First-principles data

At the r²SCAN level, a freestanding nanowire (growth direction [2$\bar{1}$$\bar{1}$0], diameter 0.95 nm) of MoP (space group P$\bar{6}$m2) (modeled as a periodic Mo$_8$P$_8$ cell of 16 atoms) (remark: magnetic here, unlike the bulk, perhaps spuriously) shows a density of states at the Fermi level of 0.483 states/(eV atom). At the PBEsol + non-self-consistent spin-orbit coupling on rescaled r²SCAN geometries level, a free-standing (100) slab, 0.73 nm thick, of PtAl (space group P2$_1$3) (6 atomic planes, top and bottom Al/Pt-terminated and truncated 0.92 Å above the next Al/Pt plane) shows a density of states at the Fermi level of 0.340 states/(eV atom). At the r²SCAN on PBEsol geometries level, Al lattice sites left vacant at random in Al$_3$Nb (space group I4/mmm) (D0_22 phase, defects on 16% of Al sites, or 12.0 per 100 total sites) (remark: the lattice partly rebuilt itself on relaxing; a cell changed shape, which a film might not allow; not fully relaxed) shows a density of states at the Fermi level of 0.46 states/(eV atom). According to PBEsol on rescaled r²SCAN geometries, a free-standing (110) slab, 0.95 nm thick, of Ir (space group Fm$\bar{3}$m) (7 ML thick) has a density of states at the Fermi level of 1.34 states/(eV atom).